Calculated properties

r²SCAN+rVV10 gives the band of the antisymmetric Hf-O stretch of O bonded to four Hf (one mode per cell) at the reacting site after the step HfCl3* → HfCl2* + Cl* (earlier: HfCl4 dissociates at its bond to Cl) on adsorbate-free (-111) face of monoclinic-phase HfO2 (1.3 nm² cell) (remark: such values missed their lab check in r2SCAN+rVV10; the product may have lower forms; less sure, as it couples to atoms that were held) a harmonic frequency of 563 cm-1.